Crystal & Space group & Method & Bulk modulus B [GPa] \\
\hline
Co4Nb3V & I4/mmm, tetragonal & PET-OMat-S (machine-learned potential) & 196 \\
In2Sn2IBr5 & Cm, monoclinic & PET-MAD-S 1.6 (machine-learned potential) & 10 \\
CaLa2SnO6 & R3, rhombohedral & r2SCAN & 106 \\
IrRhP2S2 & P21, monoclinic & MACE-MPA-0 (machine-learned potential) & 172 \\
Sb2Te2SeS & P-1, triclinic & PBEsol & 22 \\
TiZnNi6 & Cmmm & PBEsol & 205 \\
SrGa3 & R-3m & PET-OMat-S (machine-learned potential) & 31 \\
ZnCd4S2Te3 & R3m, rhombohedral & PBEsol & 49 \\